First-principles data

Task: estimate the HSE06@PBE result for a 2D form of In2SSe (P63mc) (1 ML).
Answer: calculated band-gap energy 2.46 eV

Q: What does PBE0 give for Pb5SSe2Te2 (R3m)?
A: The calculated band-gap energy is 1.36 eV.

Task: estimate the HSE06@PBE result for Ge5Si (Imm2).
Answer: calculated band-gap energy 0.74 eV

Q: What does r²SCAN+SOC give for Si2TiZr (Pmn21)?
A: The calculated band-gap energy is 0.00 eV.

Task: estimate the optB88-vdW result for a sheet of SnPtSe4 (P2/m) (2 layers).
Answer: calculated band-gap energy 0.67 eV

Q: What does SCAN give for a 2D form of HfS4Ti (P2/m) (2 layers thick)?
A: The calculated band-gap energy is 0.58 eV.

As measured, Cu2O (Pn-3m) has a band gap of 2.17 eV (cubic, 298 K).
Task: estimate the HSE06 hybrid DFT result for Cu2O (Pn-3m).
Answer: calculated band-gap energy 1.93 eV

As measured, bulk NaCl (Fm-3m) has a band gap of 8.97 eV.
Task: estimate the PBE+D3(BJ) result for a rock-salt NaCl(110) slab (thickness t = 8.1 Å).
Answer: calculated band-gap energy 4.31 eV

Q: What does DFT (PBEsol) give for ScInGa2O6 (Cm)?
A: The calculated band-gap energy is 2.23 eV.

Task: estimate the DFT-LDA result for an Al2BInSb4(11-20) slab (R3m) (thickness t = 4.2 Å).
Answer: calculated band-gap energy 1.24 eV

Task: estimate the DFT-LDA result for an Al3AsBi3In(010) slab (Cm) (thickness t = 6.6 Å).
Answer: calculated band-gap energy 0.00 eV

Q: What does optB88-vdW give for a 2D form of AsBrZn2 (R3m) (3 layers thick)?
A: The calculated band-gap energy is 0.00 eV.